an individual F atom on a suspended, defect-free single-layer h-BN membrane (at the transition state for passing through) was studied in rev-vdW-DF2 on r2SCAN+rVV10 geometries (remark: bonds of the sheet break open), where its total magnetic moment equals 1 Bohr magnetons.
Within DFT-HSE06, O vacancy with added N near the amorphous Al$_{2}$O$_{3}$/amorphous InGaZnO$_{4}$ interface (0.2 Å into the amorphous InGaZnO4 from interface 1) (remark: one site in one model) is found to have a total spin magnetization in charge state +2 of 1 Bohr magnetons, a shortest bond distance from the N atom, to a neighbouring O, charge state +2 of 1.328 angstrom, a Q(N) from IAO analysis, charge state +2 of -0.44 e and a Hirshfeld spin on the main spin-bearing atom, N, q = +2 of 0.63 Bohr magnetons.
Br_S in free-standing monolayer 1T-HfS$_{2}$ was studied in DFT-HSE06 (remark: a carrier spreads over the cell; such sites, shapes and spins missed their lab check), where its spin magnetic moment per supercell, charge state 0 equals 1 Bohr magnetons, its distance from Br to the nearest Hf atom, charge state q = 0 equals 2.85 angstrom and its Bader charge of Br for the defect in charge state 0 equals -0.66 e.
Within DFT-HSE06, interstitial H near the interface of orthorhombic Hf0.5Zr0.5O2(100) on amorphous SiO2 (2.7 Å into the amorphous SiO2 from interface 2, bonded to 1 O at charge +1, bonded to 1 Si + 1 Zr at charge -1) (remark: one site in one model; its depth differs with its charge) is found to have a total spin magnetization in charge state +1 of 0.00 Bohr magnetons, a shortest bond distance from the H atom, to a neighbouring O, charge state +1 of 0.964 angstrom and a Q(H) from IAO analysis, charge state +1 of 0.40 e.
Within DFT-HSE06, tin on the indium site with added hydrogen near the interface of a-HfO$_{2}$ on a-In$_{2}$O$_{3}$ (3.0 Å into the amorphous In2O3 from interface 1) (remark: one site in one model) is found to have a total spin magnetization in charge state +2 of 0.00 Bohr magnetons.
Within DFT-HSE06, an O vacancy near the interface of amorphous SiO2 on amorphous InGaZnO4 (2.2 Å into the amorphous InGaZnO4 from interface 1, at a site bonded to 1 Ga + 1 In + 1 Zn) (remark: one site in one model) is found to have a total spin magnetization in charge state +1 of 1 Bohr magnetons, a shortest Ga-Zn internuclear distance across the vacancy with the defect in charge state +1 of 3.02 angstrom and a Hirshfeld spin on the main spin-bearing atom, Ga, q = +1 of 0.40 Bohr magnetons.
one Bi atom on a free-standing InSe monolayer missing one Se atom from its upper face (at the transition state for passing through) was studied in r2SCAN+rVV10 (remark: the path crosses beside the opening), where its net spin moment equals 1 Bohr magnetons and its d$_{min}$(Bi–In) equals 2.86 angstrom.
magnesium on the indium site with added hydrogen near the interface of a-Al$_{2}$O$_{3}$ on a-In$_{3}$GaZn$_{2}$O$_{8}$ (2.4 Å into the amorphous In3GaZn2O8 from interface 1) was studied in DFT-HSE06 (remark: one site in one model), where its total spin magnetization in charge state +1 equals 1 Bohr magnetons and its Hirshfeld spin on the main spin-bearing atom, O, q = +1 equals 0.68 Bohr magnetons.
Within DFT-HSE06, P on S's site beside a vacancy of S across the layer in free-standing monolayer 2H-WS2 (remark: such sites, shapes and spins missed their lab check) is found to have a spin magnetic moment per supercell, charge state -1 of 0.0 Bohr magnetons, a distance from P to the nearest W atom, charge state q = -1 of 2.42 angstrom and a Bader charge of P for the defect in charge state -1 of -0.56 e.
extra H atom at an interstitial site near the amorphous Al$_{2}$O$_{3}$/amorphous InGa$_{3}$Zn$_{2}$O$_{8}$ interface (0.1 Å into the amorphous InGa3Zn2O8 from interface 2, bonded to 1 O at charge +1, bonded to 1 Ga + 1 In at charge -1) was studied in DFT-HSE06 (remark: one site in one model), where its total spin magnetization in charge state -1 equals 0.00 Bohr magnetons, its shortest bond distance from the H atom, to a neighbouring Ga, charge state -1 equals 1.692 angstrom and its Q(H) from IAO analysis, charge state -1 equals -0.23 e.
Within DFT-HSE06, a near-interfacial (V_In + H) defect in the a-Al$_{2}$O$_{3}$/bixbyite In$_{2}$O$_{3}$(001) heterostructure (3.7 Å into the bixbyite In2O3 from interface 1) (remark: one site in one model) is found to have a total spin magnetization in charge state -2 of 0.00 Bohr magnetons, a shortest bond distance from the H atom, to a neighbouring O, charge state -2 of 0.973 angstrom and a Q(H) from IAO analysis, charge state -2 of 0.41 e.
Within DFT-HSE06, an undercoordinated Si site (three C neighbors, one dangling bond) to which F has been added near the boundary between Al$_{2}$O$_{3}$ and 4H-SiC(0001) (0.9 Å into the 4H-SiC from interface 1, the Si face, (0001), of 4H-SiC against Al2O3) (remark: one site in one model) is found to have a total spin magnetization in charge state 0 of 0.00 Bohr magnetons, a shortest bond distance from the F atom, to a neighbouring Si, charge state 0 of 1.607 angstrom and a Q(F) from IAO analysis, charge state 0 of -0.49 e.
Within DFT-HSE06, a Si vacancy with added 2 H near the interface of SiO2 on Si(001) (model 3) (3.4 Å into the Si from interface 1) (remark: one site in one model) is found to have a total spin magnetization in charge state +2 of 0.00 Bohr magnetons.
V_O+NH near the interface of amorphous HfO$_{2}$ on amorphous InGa$_{3}$Zn$_{2}$O$_{8}$ (0.7 Å into the amorphous InGa3Zn2O8 from interface 1) was studied in DFT-HSE06 (remark: one site in one model; the passivant doesn't stay bonded at the defect), where its total spin magnetization in charge state +1 equals 1 Bohr magnetons and its Hirshfeld spin on the main spin-bearing atom, N, q = +1 equals 0.80 Bohr magnetons.
Within DFT-HSE06, Zr_W–H_ad complex in free-standing monolayer 2H-WSe$_{2}$ (remark: the same atoms are lower as another defect; such sites, shapes and spins missed their lab check) is found to have a spin magnetic moment per supercell, charge state +1 of 0.0 Bohr magnetons, a distance from Zr to the nearest H atom, charge state q = +1 of 2.04 angstrom, a Bader charge of Zr for the defect in charge state +1 of 1.75 e, a distance from H to the nearest Se atom, charge state q = +1 of 1.59 angstrom, a Bader charge of H for the defect in charge state +1 of -0.10 e and a spin magnetic moment per supercell, charge state 0 of 1 Bohr magnetons.
Within DFT-HSE06, interstitial Te inside the layer in free-standing monolayer 2H-WTe2 (remark: the same atoms are lower as another defect; such sites, shapes and spins missed their lab check) is found to have a spin magnetic moment per supercell, charge state +2 of 0.0 Bohr magnetons and a spin magnetic moment per supercell, charge state +1 of 1 Bohr magnetons.
tungsten on the indium site with added hydrogen near the interface of a-HfO$_{2}$ on a-In$_{3}$GaZn$_{2}$O$_{8}$ (1.3 Å into the amorphous In3GaZn2O8 from interface 1) was studied in DFT-HSE06 (remark: one site in one model; its depth differs with its charge), where its total spin magnetization in charge state +3 equals 1 Bohr magnetons and its Hirshfeld spin on the main spin-bearing atom, W, q = +3 equals 0.73 Bohr magnetons.
Within DFT-HSE06, a Ga dangling bond (backed by two As and one O) with added H near the interface of Al2O3 on cation-terminated In0.5Ga0.5As(001) (0.3 Å into the In0.5Ga0.5As from interface 2, the lower cation-terminated (001) face of In0.5Ga0.5As against Al2O3) (remark: one site in one model) is found to have a total spin magnetization in charge state 0 of 0.00 Bohr magnetons.
Within DFT-HSE06, F adsorbed on free-standing monolayer 1T-PtS$_{2}$ (remark: such sites, shapes and spins missed their lab check) is found to have a spin magnetic moment per supercell, charge state +1 of 0.0 Bohr magnetons, a distance from F to the nearest S atom, charge state q = +1 of 1.58 angstrom, a h_F above the outer atomic plane (q = +1) of 1.41 angstrom, a Bader charge of F for the defect in charge state +1 of -0.67 e, a spin magnetic moment per supercell, charge state 0 of 1 Bohr magnetons and a distance from F to the nearest S atom, charge state q = 0 of 1.65 angstrom.
Within DFT-HSE06, O-deficient site (V_O) with 2 F added, close to the a-Al$_{2}$O$_{3}$/a-InGaZn$_{4}$O$_{7}$ interface (1.9 Å into the amorphous Al2O3 from interface 1) (remark: one site in one model) is found to have a total spin magnetization in charge state +1 of 1 Bohr magnetons and a Hirshfeld spin on the main spin-bearing atom, O, q = +1 of 0.77 Bohr magnetons.
Within DFT-HSE06, a near-interface Si dangling bond with three Si neighbours in Hf$_{0.5}$Zr$_{0.5}$O$_{2}$/SiO$_{2}$/Si(001) (0.6 Å into the Si from interface 1, the upper (001) face of Si against SiO2) (remark: one site in one model) is found to have a total spin magnetization in charge state 0 of 1 Bohr magnetons, a distance from the Si atom to its nearest bonded neighbour, Si, charge state 0 of 2.348 angstrom, a Q(Si) from IAO analysis, charge state 0 of -0.04 e and a Hirshfeld spin on the main spin-bearing atom, Si, q = 0 of 0.59 Bohr magnetons.
a V_O defect in the vicinity of the interface between HfO$_{2}$/SiO$_{2}$ and Si$_{0.75}$Ge$_{0.25}$(001) coherently strained to Si (2.2 Å into the amorphous SiO2 from interface 1, the upper (001) face of Si0.75Ge0.25 against SiO2, at a site bonded to 2 Si) was studied in DFT-HSE06 (remark: one site in one model), where its total spin magnetization in charge state 0 equals 0.00 Bohr magnetons and its d(Si–Si), shortest across the vacancy in the 0 charge state equals 2.51 angstrom.
a vacancy of S in free-standing monolayer PdS2 (pentagonal) was studied in DFT-HSE06 (remark: such sites, shapes and spins missed their lab check), where its spin magnetic moment per supercell, charge state +1 equals 1 Bohr magnetons, its spin magnetic moment per supercell, charge state 0 equals 0.0 Bohr magnetons, its spin magnetic moment per supercell, charge state -1 equals 1 Bohr magnetons and its spin magnetic moment per supercell, charge state -2 equals 0.0 Bohr magnetons.
S-substitutional Al in freestanding ML 2H-MoS$_{2}$ was studied in DFT-HSE06 (remark: such sites, shapes and spins missed their lab check), where its spin magnetic moment per supercell, charge state -1 equals 0.0 Bohr magnetons, its distance from Al to the nearest Mo atom, charge state q = -1 equals 2.48 angstrom, its Bader charge of Al for the defect in charge state -1 equals 1.51 e, its spin magnetic moment per supercell, charge state -2 equals 1 Bohr magnetons, its distance from Al to the nearest Mo atom, charge state q = -2 equals 2.62 angstrom and its Bader charge of Al for the defect in charge state -2 equals 1.12 e.
OH on Te's site in free-standing monolayer 2H-MoTe2 was studied in DFT-HSE06 (remark: the same atoms are lower as another defect; the spin is unsure; may be a broken-symmetry spin state; such sites, shapes and spins missed their lab check), where its spin magnetic moment per supercell, charge state -1 equals 2 Bohr magnetons.
one Br atom on free-standing pristine monolayer h-BN (at the transition state for passing through) was studied in r2SCAN+rVV10 (remark: bonds of the sheet break open), where its total magnetic moment equals 1 Bohr magnetons.
an N vacancy near the interface of Si$_{3}$N$_{4}$ on the polar faces of GaN (6.0 Å into the GaN from interface 2, the N face, (000-1), of GaN against Si3N4, at a site bonded to 4 Ga) was studied in DFT-HSE06 (remark: one site in one model), where its total spin magnetization in charge state -1 equals 0.00 Bohr magnetons and its d(Ga–Ga), shortest across the vacancy in the -1 charge state equals 2.61 angstrom.
an O vacancy near the interface of HfO2/SiO2 on Si(110) (2.9 Å into the amorphous HfO2 from interface 2, the first interface of SiO2 with HfO2, at a site bonded to 4 Hf) was studied in DFT-HSE06 (remark: one site in one model), where its total spin magnetization in charge state +1 equals 1 Bohr magnetons, its d(Hf–Hf), shortest across the vacancy in the +1 charge state equals 3.54 angstrom and its Hirshfeld spin on the main spin-bearing atom, Hf, q = +1 equals 0.31 Bohr magnetons.
Within DFT-HSE06, a C vacancy near the interface of SiO2 on 4H-SiC(11-20) (3.8 Å into the 4H-SiC from interface 1, at a site bonded to 4 Si) (remark: one site in one model) is found to have a total spin magnetization in charge state -2 of 0.00 Bohr magnetons and a d(Si–Si), shortest across the vacancy in the -2 charge state of 2.43 angstrom.
an adatom of Cl on free-standing monolayer antimonene (buckled honeycomb) was studied in DFT-HSE06 (remark: such sites, shapes and spins missed their lab check), where its spin magnetic moment per supercell, charge state +1 equals 0.0 Bohr magnetons, its distance from Cl to the nearest Sb atom, charge state q = +1 equals 2.35 angstrom, its h_Cl above the outer atomic plane (q = +1) equals 1.57 angstrom, its Bader charge of Cl for the defect in charge state +1 equals -0.54 e, its spin magnetic moment per supercell, charge state 0 equals 1 Bohr magnetons and its distance from Cl to the nearest Sb atom, charge state q = 0 equals 2.49 angstrom.
Within DFT-HSE06, a vacancy of In beside a vacancy of Se in free-standing monolayer InSe (remark: such sites, shapes and spins missed their lab check) is found to have a spin magnetic moment per supercell, charge state +2 of 1 Bohr magnetons, a spin magnetic moment per supercell, charge state +1 of 0.0 Bohr magnetons, a spin magnetic moment per supercell, charge state 0 of 1 Bohr magnetons and a spin magnetic moment per supercell, charge state -1 of 0.0 Bohr magnetons.
Within DFT-HSE06, an O vacancy with added Cl near the interface of amorphous HfO2 on amorphous InGaZn4O7 (0.2 Å into the amorphous HfO2 from interface 1) (remark: one site in one model) is found to have a total spin magnetization in charge state +1 of 0.00 Bohr magnetons, a shortest bond distance from the Cl atom, to a neighbouring Zn, charge state +1 of 2.408 angstrom and a Q(Cl) from IAO analysis, charge state +1 of -0.33 e.